DFT results

At the ωB97X-D3(BJ) level, gaseous RuH2Cl⁺ (quintet, rearranged, cation of: chlorodihydridoruthenium) (remark: a ground state's spin is unsure) shows a harmonic vibrational wavenumber (mode 1 of 6, in increasing order) of 61 cm⁻¹, a harmonic vibrational wavenumber (mode 2 of 6, in increasing order) of 199 cm⁻¹, a harmonic vibrational wavenumber (mode 3 of 6, in increasing order) of 466 cm⁻¹, a harmonic vibrational wavenumber (mode 4 of 6, in increasing order) of 609 cm⁻¹, a harmonic vibrational wavenumber (mode 5 of 6, in increasing order) of 987 cm⁻¹ and a harmonic vibrational wavenumber (mode 6 of 6, in increasing order) of 3953 cm⁻¹.